TiMn3Se6 in R3 (for T = 300 K) was studied in r2SCAN meta-GGA, where its phonon frequency below which 50% of the heat is carried equals 45 1/cm and its phonon frequency below which 90% of the heat is carried equals 94 1/cm.
Within r2SCAN meta-GGA, ZrLa2CaO6 in R3 (for T = 300 K) is found to have a phonon frequency below which 50% of the heat is carried of 46 1/cm and a phonon frequency below which 90% of the heat is carried of 90 1/cm.
InNbO4 in C2/m (at 300 K) was studied in r2SCAN meta-GGA, where its phonon frequency below which 50% of the heat is carried equals 61 1/cm and its phonon frequency below which 90% of the heat is carried equals 256 1/cm.
Within r2SCAN meta-GGA, Cu2CdSiSe2S2 in Fmm2 (at 300 K) is found to have a phonon frequency below which 50% of the heat is carried of 29 1/cm and a phonon frequency below which 90% of the heat is carried of 63 1/cm.
Y2PdO4 in Pbca (at 300 K) was studied in r2SCAN meta-GGA, where its phonon frequency below which 50% of the heat is carried equals 74 1/cm and its phonon frequency below which 90% of the heat is carried equals 215 1/cm.
Within r2SCAN meta-GGA, LaTaO4 in C2/c (at 600 K) is found to have a phonon frequency below which 50% of the heat is carried of 69 1/cm and a phonon frequency below which 90% of the heat is carried of 405 1/cm.
W2YLiO8 in P2/c (for T = 300 K) was studied in r2SCAN meta-GGA, where its phonon frequency below which 50% of the heat is carried equals 59 1/cm and its phonon frequency below which 90% of the heat is carried equals 370 1/cm.
Be2SiO4 in R-3 (at 600 K) was studied in r2SCAN meta-GGA, where its phonon frequency below which 50% of the heat is carried equals 126 1/cm and its phonon frequency below which 90% of the heat is carried equals 295 1/cm.